Calculations on an inhibitor layer of acetic acid (bound by AcOH → C2H3O2* + ½ H2) on bare (100) face of TiN (1.78 nm² supercell, coverage of 0.6 molecules/nm²) with r2SCAN+rVV10 yield a mean d(O-Ti) of the bonds to the surface of 2.09 Å, a Bader charge of the largest adsorbed moiety of a molecule, averaged over the molecules of -0.75 e and a dipole moment change per cell with respect to the uninhibited surface (positive end outward = positive) of -0.04 e Å.